DFT results

r2SCAN ΔSCF on r2SCAN+rVV10 geometries gives a surface Zr atom (bonded to 5 O, and to 2 F of the adsorbate; 0.8 Å below the adsorbate-free surface's top heavy atom) beside reacted ClF3 (split into ClF (on O and Zr) and 2 × F (on Zr)) on bare monoclinic ZrO2(-111) (coverage 0.75 per nm²) (remark: its lab check passed, but had no case like this; its calibration, in a metal, may not carry over; other products may be lower; less sure for a transition metal in a compound) a core-level Zr 3d5/2 binding energy (from the vacuum level of the adsorbate-free surface, calibrated to one measured line) of 186.94 eV.